DFT-r2SCAN gives Ru diffusing interstitially in hexagonal TaN (P-62m, No. 189) a q_Bader(Ru) at the transition state of -0.35 e, a transition-state ruthenium magnetic moment of 0 Bohr magnetons, a V_rel (saddle point) of 19.1 Å³, a d_min(Ru-N) at the TS of 1.94 Å and a d_min(Ru-Ta) at the TS of 2.15 Å.
DFT-r2SCAN gives an additional ruthenium atom in the amorphous Y2O3 matrix (charge state +4, averaged over the lowest-energy site in each cell) (remark: a learned potential made the glass) a Ru Bader charge of 1.65 e and a total magnetisation of 2 Bohr magnetons.
r²SCAN on r²SCAN+rVV10 geometries predicts that a surface Ru atom (bonded to 9 Ru, and to C of the adsorbate; 1.2 Å below the adsorbate-free surface's top heavy atom; one of 2 alike) beside intact adsorbed NiCp2 on Ru(0001), with a quarter layer of O in hcp hollows (2×2) (coverage 0.99 per nm²) (remark: partly dissociated, with a bond stretched by over 18%) has a Q_Bader of Ru (ground state) of 0.11 e and a final-state Bader charge of Ru, including the core-hole charge of -0.20 e.
r²SCAN on r²SCAN+rVV10 geometries gives a Ru atom (bonded to 4 O, and to As of the surface) of intact adsorbed RuO4 on bare GaAs(110) (coverage 0.74 per nm²) (remark: partly dissociated, with a bond stretched by over 18%; a bond of the surface opens; less sure, as electrons probably drifted into a level that the hole pulls down) a final-state Bader charge of Ru, including the core-hole charge of 1.23 e and an adsorbate Bader electron gain in the core-hole state (overstates charge transfer) of 0.92.